## rearranged form of amorphous Al2O3 with F, one impact of a neutral 35 eV Ar atom, incident along the normal, aimed at a point 0.1 Å from the highest Al atom, on a line that passes 0.84 Å from F 1.3 Å above the top and 0.10 Å from Al at the top, slab at 0 K
r2SCAN molecular dynamics results
remark: one trajectory, not a mean; a learned potential made the glass
kinetic energy of the atoms that stay (at the run's end, after 282 fs): 10.21 eV
gain in potential energy (at the run's end, after 282 fs): 12.86 eV
energy carried off by the damping that stands for the surrounding solid (at the run's end, after 282 fs): 10.76 eV

## gas-phase ion-pair formation e⁻ + Al(OH)(Me-amd)2 → Al(OH)(Me-amd)⁺ + Me-amd⁻ + e⁻, Me-amd: N,N'-dimethylacetamidinato
B2GP-PLYP-D3(BJ)//ωB97X-D3(BJ) results
remark: not checked against measurements
thermochemical threshold energy at 0 K: 8.19 eV

## Ge(111), with one H on each top Ge atom, etch step (*Ge)GeHF2 + H2O(g) → *GeH + GeHF2(OH)(g) (H2O breaking the last Ge-Ge back bond), 1.25 nm² cell
HSE06-D3(BJ)//r2SCAN+rVV10 results
remark: its k-points omit Γ, so the gap may be too wide
lowest unoccupied level of the slab (after the step, with any gaseous product gone, relative to vacuum): -3.05 eV

## diamond cubic Si (space group Fd-3m, cubic), substitutional Pt dopant adjacent to an interstitial F atom, net spin 1 μB at charge 0 and 0 μB at charge -1, in a metastable form at charge 0
r2SCAN meta-GGA results
remark: such values missed their lab check
relaxation energy (charge 0, from the geometry of charge -1): 0.10 eV
Huang Rhys factor (charge 0, from the geometry of charge -1): 5.5
effective phonon energy (charge 0, along the 0/-1 configuration coordinate): 17 meV
relaxation energy (charge -1, from the geometry of charge 0): 0.11 eV
Huang Rhys factor (charge -1, from the geometry of charge 0): 6.1
effective phonon energy (charge -1, along the 0/-1 configuration coordinate): 18 meV

## amorphous mixed oxide of indium, gallium and zinc in the atomic proportions 10:1:1, O atom (bonded to 3 In; 3.26 Å from the defect) at an O vacancy (charge +2; the missing O was bonded to 4 In; nearest metals In at 2.3 Å, In at 2.5 Å, In at 2.5 Å, In at 3.1 Å and In at 3.6 Å)
HSE06 on r2SCAN geometries results
remark: such values missed their lab check; a learned potential made the glass
quadrupole coupling C_Q of ¹⁷O: 5.61 MHz

## pristine Rh(111), ordered monolayer of the alkyne C14H26 (R-C≡CH → RCC* + ½ H2, R = dodecyl)
rev-vdW-DF2 results
remark: this kind of calculation missed its lab check
packing density with the lowest energy per molecule (out of 4.02, 4.6 and 5.36): 4.02 molecules/nm²

## single Sc atom inserted into an amorphous SiN:H network with 20 at.% H, charge 0, mean over cells' lowest sites
r2SCAN meta-GGA results
remark: not checked against measurements; the glass is a bond-switching model; the guest binds to a flaw of the glass in some cells
solution energy (against bulk Sc): -0.97 eV
solution energy (against a free Sc atom): -4.98 eV

## amorphous mixed oxide of indium, gallium and zinc in the atomic proportions 3:2:1, In atom (bonded to 5 O at 2.01 to 2.35 Å), defect-free, quenched sample 4
r2SCAN meta-GGA results
remark: such values missed their lab check, which had only other elements; a learned potential made the glass
quadrupole coupling C_Q of ¹¹⁵In: 87 MHz
field-gradient asymmetry η: 0.79

## amorphous mixed oxide of indium, gallium and zinc in the atomic proportions 2:1:1, O atom (bonded to 2 In and 1 Ga; 2.39 Å from the defect) at an O vacancy (charge +2; the missing O was bonded to 2 Ga and 1 Zn; nearest metals Ga at 1.8 Å, Zn at 1.9 Å, Ga at 2.7 Å, Ga at 2.7 Å and Ga at 3.4 Å)
r2SCAN meta-GGA results
remark: not checked against measurements; a learned potential made the glass; without the cell's charged background, about 0.2 eV higher per unit of positive charge; with the core hole its sign may differ
initial-state O 1s binding-energy shift (relative to its element's mean in the defect-free film): 0.13 eV
initial-state O 1s binding-energy shift (relative to the same atom without the defect): 0.45 eV

## ScAl (space group Pm-3m), Ti migration by the vacancy mechanism, on Sc's site, paired with a vacancy of Sc
r2SCAN meta-GGA results
Bader charge of Ti (at the transition state): 0.70 e
magnetic moment of Ti (at the transition state): 0.92 μB
relaxation volume (at the transition state): -7.2 Å³
shortest Ti-Al distance (at the transition state): 2.61 Å

## β-Ga2O3 (space group C2/m), S on O's site next to interstitial Ga, in its lowest form at each charge
r2SCAN meta-GGA results
remark: not checked against measurements
lowest principal value of the elastic dipole (positive if it expands the crystal) (charge +1, Fermi level at the valence band top): 32.4 eV
middle principal value of the elastic dipole (positive if it expands the crystal) (charge +1, Fermi level at the valence band top): 36.5 eV
highest principal value of the elastic dipole (positive if it expands the crystal) (charge +1, Fermi level at the valence band top): 45.7 eV

## amorphous indium-zinc oxide (1:5 In:Zn), O atom (bonded to 4 Zn; 3.07 Å from the defect) at an O vacancy holding one H (charge +1; as H on metal; the missing O was bonded to 1 In and 3 Zn; nearest metals In at 2.0 Å, Zn at 2.1 Å, Zn at 2.3 Å, Zn at 3.1 Å and Zn at 3.2 Å)
LAK on r2SCAN geometries results
remark: such values missed their lab check; a learned potential made the glass
quadrupole coupling C_Q of ¹⁷O: 1.86 MHz

## hexagonal GaN, Cd on the Ga site adjacent to Si on the Ga site, charge 0, C1 symmetry, local vibrational mode: the 3rd highest of 10 found about its light atoms, mainly a stretch of N-Si
RPBE at r2SCAN's lattice results
remark: the defect has a further local mode, which wasn't calculated; may lie within the host's longitudinal optical band
harmonic wavenumber: 765 cm-1

## the aqueous cleavage of the Ge-Ge bond of Ge(GeH3)(OH)2-GeH3 (a cluster model of germanium) by HF2⁻, 3 further explicit waters, etchant at 1 mol/L, an alternative to the lowest path found, associative path
ωB97M-V/SMD//B3LYP-D4 results
remark: this method missed its lab check; ωB97M-V's barriers for Ge and SiGe are far above those from measured etch rates
Gibbs energy barrier at 25 °C (largest rise from the reactants or any minimum reached first): 112.9 kJ/mol

## bond scission of adsorbed AlH₂Br that gives AlH₂* and Br* on tungsten (110)
r2SCAN+rVV10//rev-vdW-DF2 results
remark: the same calculation in rev-vdW-DF2 missed its lab check
activation barrier from the adsorbed reactant: 0.50 eV
energy of the transition state relative to the gas-phase reactant: -3.39 eV

## sinoite (N₂OSi₂), C on the N site adjacent to antisite N on the O sublattice, charge +2, atom: Si with 3 N at 1.65 to 1.76 Å and 1 C at 1.80 Å, 1.8 Å from the defect
r2SCAN ΔSCF results
remark: such values missed their lab check; the frozen core may make Si's shifts 10 to 20% too large
core-level Si 2p binding-energy shift (relative to the perfect crystal): 1.02 eV
initial-state part of the Si 2p shift (relative to the perfect crystal): 1.45 eV
final-state (screening) part of the Si 2p shift (relative to the perfect crystal): -0.43 eV

## hafnon (HfO₄Si), La on the Hf site adjacent to a missing O atom, in its lowest form at each charge
HSE06 hybrid DFT results
remark: the supercell may bias an open shell's anisotropy; not checked against measurements
lowest principal value of the elastic dipole (positive if it expands the crystal) (charge -2, Fermi level at the valence band top): 13.8 eV
middle principal value of the elastic dipole (positive if it expands the crystal) (charge -2, Fermi level at the valence band top): 23.0 eV
highest principal value of the elastic dipole (positive if it expands the crystal) (charge -2, Fermi level at the valence band top): 28.3 eV

## formation of cyclo[CH₂CH₂CH₂CH₂CH]* and H* from cyclo[CH₂CH₂CH₂CH₂CH₂]* on the Pt(111) facet
r2SCAN+rVV10//rev-vdW-DF2 results
remark: the same calculation in rev-vdW-DF2 missed its lab check
activation barrier from the adsorbed reactant: 0.56 eV
energy of the transition state relative to the gas-phase reactant: -0.25 eV

## AlHf (space group Cmcm, orthorhombic), Cl at a vacancy of Al near Al on Hf's site
r2SCAN + defect scattering theory results
remark: not checked against measurements
residual resistivity in the dilute limit (averaged over directions): 53.1 μΩ cm per at.%
residual resistivity in the dilute limit (along a): 23.5 μΩ cm per at.%
residual resistivity in the dilute limit (along b): 68.7 μΩ cm per at.%
residual resistivity in the dilute limit (along c): 67.2 μΩ cm per at.%

## otherwise H-passivated Si(110) surface, reaction AsH2* + H* → AsH* + H2(g) (elimination from an adsorbed fragment; the group's H leaves with the other site's H) at two bonded surface atoms (Ge-AsH2 and Ge-H), 1.25 nm² cell
r2SCAN+rVV10 results
remark: the path's product lies well above the lowest
change in the cell's outward dipole (after the step, with any gaseous product gone, from the surface before the step): -0.06 e Å

## polar orthorhombic (Pca21) ZrO2, (011) film at +1% biaxial strain, uniform polarization reversal with the polar and spacer layers swapping roles
r2SCAN meta-GGA results
remark: not checked against measurements
switching barrier: 42.1 meV per formula unit
spontaneous polarization (half the charge switched along c): 48.7 μC/cm²

## tetragonal O₃SrTi (space group I4/mcm, tetragonal), Na on the Sr site adjacent to Sc on the Ti site, charge -1, spin 1/2, about C1 symmetry, nucleus: O with 2 Ti at 1.90 to 2.08 Å and 2 Sr at 2.64 to 2.67 Å, 2.6 Å from the atom with the most spin
r2SCAN on HSE06 geometries results
remark: this charge is never the stable one; some of the distortion may be the host's own; in a test radical the isotropic part was over 25% off the all-electron value
isotropic ¹⁷O hyperfine coupling a: -20.9 MHz
axial ¹⁷O hyperfine coupling b (A∥ = a + 2b): -20.7 MHz

## hydroxylated α-cristobalite SiO₂(101) (single silanols, 4.9 OH/nm²), gain peak (mostly the C-O stretch of CO bonded to Ru; the lower in wavenumber of 2 such) in the infrared difference spectrum (after less before, reacting groups only, field normal to the surface, 20 cm-1 line width) of the step O-Ru(C5H5)(CO)2* + H2O → O-Ru(OH)(CO)2* + CpH (earlier: RuCpEt(CO)2 binds at O-H and loses Et as C2H6), 1.6 nm² cell
r2SCAN+rVV10 results
remark: not checked against measurements; the product may have lower forms
infrared intensity gained (per cell, as that of one line of the same height): 110 km/mol

## 4H-CSi, Cl on the C site, 4H polytype, hexagonal (h) C site, neutral, 1 unpaired electron, 1e20 defects/cm³
PBEsol (partly with r2SCAN force constants) + T-matrix and Boltzmann transport results
remark: the same calculation in r2SCAN missed its lab check; leaves out scattering by the defect's spin or reorientation; from a small supercell, whose images affect the defect strongly
mean phonon-defect scattering rate (2 THz): 0.31 ns⁻¹
mean phonon-defect scattering rate (3 THz): 2.2 ns⁻¹
mean phonon-defect scattering rate (4 THz): 12 ns⁻¹
mean phonon-defect scattering rate (6 THz): 250 ns⁻¹
mean phonon-defect scattering rate (8 THz): 160 ns⁻¹
mean phonon-defect scattering rate (12 THz): 110 ns⁻¹

## zincblende GaP (space group F-43m, cubic), S on the P site adjacent to a missing Ga atom, in its lowest form at each charge
HSE06 hybrid DFT results
remark: not checked against measurements
relaxation volume (charge -2, Fermi level at the valence band top): -11.4 Å³
relaxation volume (charge -2, Fermi level at the conduction band bottom): -4.9 Å³
slope of the formation energy with tensile biaxial strain in the (001) plane (charge -2, Fermi level at the valence band top): 71 meV/%
slope of the formation energy with tensile strain under uniaxial stress along [110] (charge -2, Fermi level at the valence band top, minimum over orientations): 31 meV/%
slope of the formation energy with tensile strain under uniaxial stress along [110] (charge -2, Fermi level at the valence band top, maximum over orientations): 38 meV/%

## monoclinic HfO₂ (space group P2₁/c, monoclinic), C on the O site adjacent to Sc on the Hf site, charge +1, at a 3-fold site of O, C1 symmetry, atom: the defect's C, with 1 O, 1 Sc and 2 Hf as neighbours
r2SCAN meta-GGA results
remark: the ground state's spin is unsure
single-atom (Einstein) wavenumber (stiffest axis, with all other atoms held): 990 cm-1
single-atom (Einstein) wavenumber (middle axis, with all other atoms held): 439 cm-1
single-atom (Einstein) wavenumber (softest axis, with all other atoms held): 406 cm-1

## Si3N4 on the polar faces of Al0.25Ga0.75N, Si atom (bonded to 4 N at 1.70 to 1.78 Å; 3.4 Å from the defect's centre; 3.2 Å into the amorphous Si3N4 from the interface at the N face (000-1) of Al0.25Ga0.75N) at an N vacancy (charge +1; 4.0 Å into the amorphous Si3N4 from the interface at the N face (000-1) of Al0.25Ga0.75N) in a stack
r2SCAN ΔSCF on HSE06 geometries results
remark: atoms' shifts narrowly missed their lab check; one small model of the interface; the frozen core made Si's shifts 12% too large in test molecules
core-level Si 2p binding-energy shift (relative to the same atom without the defect): 1.01 eV

## GaF₃(01-12) with one added GaF₃ unit, reaction Ga(HCOO)* + 2 F* → GaF2(HCOO)(g) at the added Ga atom (originally bonded to 6 F), 2.01 nm² cell
r2SCAN+rVV10 results
remark: not checked against measurements; a state may be metastable
desorption energy of the etch product: 3.15 eV

## clean (001)-oriented C54 TiSi₂ surface, N atom (bonded to 2 C and Ta; N-C 1.43 to 1.45 Å, N-Ta 2.04 Å; one of 4 alike) of intact adsorbed Ta(NMe2)5, coverage 0.64 per nm²
r2SCAN on r2SCAN+rVV10 geometries results
remark: the thin slab distorts; the surface is metastable, as it has a lower form; at best metastable, as a reacted form is lower
Bader charge of N (ground state): -1.28 e
range of the initial-state N 1s shifts over the like atoms (highest less lowest): 0.06 eV

## NiSi (space group Pnma), Ge-C pair (Ge on Si's site and C off-centre on a vacant Ni site), MnP type structure, 96-site supercell, 3.04 Å apart, on lattice sites 2.39 Å apart, sharing no host neighbours, C beside 4 Si and 1 Ni
r2SCAN meta-GGA results
change in the relaxation volume on pairing: -0.5 Å³
largest displacement of a host atom: 0.59 Å
Bader charge of Ge: 0.29 e
shortest Ge-Ni distance: 2.31 Å
displacement of Ge off the lattice site: 0.05 Å
Bader charge of C: -2.52 e

## Zr–N bond cleavage in Zr(OH)₃-NHZr(OH)₃ (a cluster model of an oxidized zirconium nitride surface) by HF₂⁻ in aqueous solution, 3 further explicit waters, etchant at 1 mol/L, a path on which the metal first binds the new group
ωB97M-V/C-PCM//B3LYP-D4 results
remark: this method missed its lab check; includes the metal's uptake of water; the metal may hold too few waters; forms with a further bridge, which can be much lower, were left out
Gibbs energy of the product complex relative to the separated reactants (25 °C): -347.1 kJ/mol

## amorphous Ru₇₂B₂₈ with one added Zr atom, relaxed from the largest voids, mean over sites
RPBE on r2SCAN geometries results
remark: not checked against measurements; a learned potential made the glass; some hops don't start from their lowest state; other atoms move most in some hops
solution energy at the easiest hop's saddle (against bulk Zr): 1.10 eV